r2SCAN molecular dynamics gives the recoil ejection of F from the surface of initially clean Al(111) surface with F at a coverage of 3.6 × 10¹⁴ cm⁻² (kick along the outward normal to the F atom, which has 1 F-Al bond to the surface and is outermost, 0.83 nm² cell at 0 K, one trajectory after a recoil of 7.732 eV) a restoring force on F at 6.33 fs of 4.07 eV/Å, a restoring force on F at 13.78 fs of 3.21 eV/Å, a restoring force on F at 21.23 fs of 2.34 eV/Å, a restoring force on F at 32.03 fs of 1.49 eV/Å, a restoring force on F at 44.91 fs of 0.67 eV/Å and a restoring force on F at 59.46 fs of 0.33 eV/Å.
HSE06 ΔSCF on r2SCAN geometries predicts that the metal atom (of those within 4 Å) whose 1s level changes most at an O vacancy (charge +2) in amorphous In-Ga-Zn oxide (In:Ga:Zn = 1:1:4) (remark: not checked against measurements; a learned potential made the glass; some sites include a lasting rearrangement of the glass) has a 1-standard-deviation spread of the In 3d XPS chemical shift over the 6 sites at which that atom is indium of 0.17 eV and a 1-standard-deviation spread of the Zn 2p XPS chemical shift over the 17 sites at which that atom is zinc of 0.30 eV.
r2SCAN with a full core hole predicts that an O atom (neighbours Zn at 1.96 Å (which has 4 O), Zn at 1.99 Å (4 O), In at 2.17 Å (6 O), Zn at 2.21 Å (5 O)) in indium zinc oxide (amorphous, 1 In per 2 Zn) (defect-free, quenched sample 1, 1 eV broadening, energy scale calibrated to ZnO's measured peak) (remark: such values missed their lab check; a learned potential made the glass) has a photon energy at which the O K-edge absorption cross section first reaches 0.25 Mb of 531.53 eV, a centroid energy of the O K-edge absorption spectrum between 528 and 548 eV of 538.33 eV, an energy position of peak 1 of 4 in the O K-edge X-ray absorption near-edge structure of 534.9 eV, an energy of the 2nd of 4 peaks in the O K-edge XANES of 537.4 eV, an energy of the 3rd of 4 peaks in the O K-edge XAS spectrum of 541.5 eV and a 4th peak energy in O K-XANES (of 4 peaks) of 545.2 eV.
r²SCAN predicts that Al on Sc's site next to F on O's site in cubic Sc2O3 (Ia-3) (charge +1, on the Sc site with 6 O at 2.12 Å) (remark: such values missed their lab check) has an initial-state O 1s core-level shift ΔE<sub>B</sub> with respect to the perfect crystal for the atom at 4.1 Å from the defect centre of 0.36 eV, an initial-state O 1s core-level shift ΔE<sub>B</sub> with respect to the perfect crystal for the atom at 4.6 Å from the defect centre of 0.30 eV and an initial-state O 1s core-level shift ΔE<sub>B</sub> with respect to the perfect crystal for the atom at 4.9 Å from the defect centre of 0.31 eV.
harmonic transition-state theory on r2SCAN+rVV10//rev-vdW-DF2 gives HCl* → Cl* + H* on Si-terminated TaSi<sub>2</sub>(10-12) with 5.2 Cl/nm² preadsorbed (1.53 nm² cell) (remark: the same calculation in rev-vdW-DF2 missed its lab check on clean surfaces' barriers) a log10 of the forward rate constant in s⁻¹ at 200 °C of 9.8, a log10 of the forward rate constant in s⁻¹ at 300 °C of 10.2, a log10 of the forward rate constant in s⁻¹ at 400 °C of 10.5 and a log10 of the reverse reaction rate per site in s⁻¹ at unit coverages and 300 °C of -0.1.
r2SCAN on HSE06 geometries predicts that Nb on Al's site in alpha-Al2O3 (R-3c) (charge 0, spin 1, about C3 symmetry, nucleus: Al with 6 O at 1.82 to 1.99 Å, 3.24 Å from the atom with the most spin, mean of 3 alike) (remark: the isotropic part lacks core polarization) has an isotropic hyperfine parameter a for ²⁷Al of 8.27 MHz and a b(²⁷Al) = (A<sub>∥</sub> − A<sub>iso</sub>)/2 of 0.67 MHz.
r2SCAN+rVV10 gives single CH<sub>4</sub> molecule + free-standing monolayer h-BN with an 16-atom, four-ring pyrene-shaped pore and 10 rim atoms each terminated by one H (the relaxed defect's two sides differ, and one is called the upper, at the transition state for passing through) (remark: the top lies outside the opening, and another way may avoid it) a height of its centre of mass above the sheet's mid-plane of -2.05 Å, a COM-to-defect-center distance projected onto the sheet plane of 1.61 Å, a sum of the net atomic Bader charges in the molecule of 0.00 e, a shortest H···H contact distance, guest molecule to sheet of 2.37 Å, a smallest separation between hydrogen in the molecule and boron in the sheet of 3.21 Å and a smallest separation between carbon in the molecule and hydrogen in the sheet of 3.19 Å.
r²SCAN gives Au on Zr's site in monoclinic ZrO2 (P21/c) (net spin 1 μB at charge 0 and 0 μB at charge -1) (remark: one charge is never the lowest (negative U); such energies were too low in their lab check) an E<sub>em</sub> for electron capture at q = 0 (vertical, if radiative) of 2.43 eV.
r2SCAN+rVV10 gives a single tungsten adatom on Ta(110) whose surface layer is a quarter Pd (remark: the added element's arrangement is assumed) a shortest interatomic distance to Ta at the top of the lowest hopping barrier of 2.39 Å, an adatom z coordinate at the saddle point of the easiest hop, with the clean surface's topmost atom at z = 0 of 1.84 Å, a Bader charge at the transition state for the most favourable hop of -0.46 e and an absolute value of the Hirshfeld-projected spin moment on the adatom, easiest-hop TS of 0.74 μ_B.
ωB97M-V/SMD//B3LYP-D4 with 12 explicit outer waters predicts that the reaction [Ce(H<sub>2</sub>O)<sub>8</sub>]³⁺ + C<sub>6</sub>H<sub>5</sub>O<sub>3</sub>⁻ ⇌ [Ce(C<sub>6</sub>H<sub>5</sub>O<sub>3</sub>)(H<sub>2</sub>O)<sub>6</sub>]²⁺ + 2 H<sub>2</sub>O in aqueous solution (ligand, in any protonation state: maltolate) (remark: this method missed its lab check; the method's mean absolute error on like measurements is 2.5 log units) has a log10 of the association constant at 25 °C of 9.4 and a standard free energy of reaction (ΔG°_r, 25 °C) of -53.5 kJ mol⁻¹.
r²SCAN predicts that Be (P63/mmc) has a lattice parameter a of 2.263 Å and a lattice parameter c of 3.570 Å.
r²SCAN predicts that an In atom (bonded to 5 O and 1 H; to 6 O without the defect; 1.90 Å from the defect) at an O vacancy with one H 2.0 Å away (charge -1; as H on metal; the missing O was bonded to 3 In and 1 Zn; the metals nearest to the vacant site are Zn at 1.5 Å, In at 2.0 Å, In at 2.3 Å, In at 2.8 Å and In at 3.0 Å) in amorphous In-Zn oxide (In:Zn = 1:1) (remark: such values missed their lab check, which had only other elements; a learned potential made the glass; it may ionize in a larger cell; metals trap two of the electrons, and in HSE06 such forms are almost never as stable as charge +1) has a ¹¹⁵In NMR quadrupolar coupling parameter C_Q of -221 MHz and a quadrupole asymmetry parameter η of 0.50.
HSE06+D3(BJ) predicts that S on O's site near the interface of amorphous HfO2 on monolayer WS2 (3.0 Å into the amorphous HfO2 from interface 1, at a site bonded to 3 Hf, Fermi level at the VBM of monolayer WS2, against orthorhombic S8 and O2 molecules) (remark: one site in one model; includes a wider rearrangement of the stack; not converged with the cell's size; not checked against measurements) has an E^f (q = +4) of 0.08 eV, an E^f (q = +3) of 1.93 eV and an E^f (q = +2) of 2.04 eV.
r2SCAN+rVV10 gives an individual Co adatom on Cu(111) in the presence of 0.25 ML of coadsorbed C (remark: this method missed its lab check on metal adatoms; functionals disagree on its spin; the added element's arrangement is assumed; one such structure, met by chance) an atomic adsorption energy with respect to the isolated atom, once incorporated into or reconstructing the surface of -8.342 eV.
r2SCAN+rVV10 with spin–orbit coupling predicts that substitutional Al–Se vacancy complex, with Al at the W site, in freestanding monolayer 2H-WSe<sub>2</sub> (remark: such values missed their lab check) has an E(+1/0) - E<sub>VBM</sub> of -0.15 eV, an E<sub>CBM</sub> - E(+1/0) of 1.57 eV, a (+1/0) transition level referenced to vacuum of -5.24 eV, an E(0/-1) - E<sub>VBM</sub> of 0.71 eV, an E<sub>CBM</sub> - E(0/-1) of 0.70 eV and a (0/-1) transition level referenced to vacuum of -4.38 eV.
optB86b-vdW gives an antiparallel bilayer of H-WTe2 on GaS in AbbA CbC stacking (sites lettered from the bottom, anions in capitals, strained to a common lattice) (remark: not checked against measurements) an E<sub>v</sub> vs. top-surface vacuum level of -4.894 eV and a conduction-band minimum (CBM) measured from the upper-surface vacuum level of -3.897 eV.
DD-PBE0 on HSE06 geometries gives a rhenium-for-aluminum substitution (Re<sub>Al</sub>) in wurtzite AlN (charge -1, spin 5/2, about C3v symmetry, nucleus: Al with 4 N at 1.85 to 1.90 Å, 3.02 Å from the atom with the most spin, mean of 9 alike) a ²⁷Al quadrupolar coupling constant of -3.83 MHz and a local spin population from Voronoi analysis of 0.043 electrons.
rev-vdW-DF2//r2SCAN+rVV10 gives the reaction 1/2 I2(g) → I(surface) on I-adsorbed W(110) (θ = 4.7 I/nm², initially adsorbate-free surface) (0.85 nm² cell) (remark: r2SCAN+rVV10 missed its lab check) a ΔE<sub>r</sub> averaged over coverage from 0 to this value of -2.48 eV and an average ΔE of reaction over the coverage range from 3.5 per nm² to the present coverage of -2.49 eV.
ωB97X-D3(BJ) gives the transition state of the gas-phase protolysis PtF6 + N2H4 → Pt(NH2NH)F5 + HF (triplet path) an incipient H–F bond distance of 0.97 Å and a Mayer bond order of the incipient H···F bond of 0.83.
LC-ωPBE gives the near-interface indium dangling bond (backed by two phosphorus atoms and one oxygen atom) in a stack of Al<sub>2</sub>O<sub>3</sub> on indium-terminated InP(001) (0.5 Å into the InP from interface 1, the upper cation-terminated (001) face of InP against Al2O3, total charge 0, reaction: In• + H2 → In-H + H) (remark: one path at one site in one model; not checked against measurements) a ΔE<sub>rxn</sub> (separated reactants → separated products) of 1.51 eV.
r²SCAN gives vacancy-mediated migration of scandium in intermetallic Mo<sub>3</sub>Al (Pm-3n) (on Mo's site, paired with a vacancy of Mo, rich limits set by the pure elements or spontaneous vacancies, ignoring other compounds) (remark: this method missed its lab check; an upper bound; diffusion in real samples may be far faster) an activation energy for diffusion including vacancy formation in the molybdenum-rich limit of 6.59 eV and an activation energy for diffusion including vacancy formation in the aluminum-rich limit of 6.24 eV.
HISS gives an As dangling bond (backed by two Ga and one In) near the interface of Al2O3 on In0.5Ga0.5As(110) (1.0 Å into the In0.5Ga0.5As from interface 1, the upper (110) face of In0.5Ga0.5As against Al2O3, total charge 0, reaction: among the atoms of As• + HCl, a step that breaks As-Ga, Al-O, Al-O, Al-O, Al-Cl and O-H and forms As-Cl, Ga-O, Al-O, Al-H, O-Al, Al-O and Al-H) (remark: one path at one site in one model; may include a change elsewhere in the stack; the reactants have a lower arrangement; not checked against measurements) a formation energy of the initial state from the neutral dangling bond and gas-phase HCl of -0.78 eV.
binary-encounter-Bethe (BEB) theory on G0W0 levels//ωB97X-D3(BJ) predicts that gaseous Sc(MeCp) (name: (methylcyclopentadienyl)scandium) (remark: not checked against measurements) has a k<sub>ion</sub> (Maxwellian electrons, k<sub>BT</sub> = 2 eV) of 3.6e-15 m³/s, a k<sub>ion</sub> (Maxwellian electrons, k<sub>BT</sub> = 3 eV) of 1.4e-14 m³/s, a k<sub>ion</sub> (Maxwellian electrons, k<sub>BT</sub> = 5 eV) of 5.3e-14 m³/s and a k<sub>ion</sub> (Maxwellian electrons, k<sub>BT</sub> = 10 eV) of 1.9e-13 m³/s.
r²SCAN gives Mo at the Rh(111)/3C-SiC(111) coincidence interface with Si-terminated SiC (one solute atom per 0.75 nm², matched at 4:3 surface cells, rotated by 30°, SiC strained by 0.7% and 0.7%) (remark: not checked against measurements; an idealized interface, with no sites tried inside the SiC; the conductor would break within itself first; includes a transfer of charge that parted faces wouldn't have) an E<sub>seg</sub>^FS, solute from a bulk substitutional site in Rh to the SiC fracture surface (negative = binding) of 2.29 eV.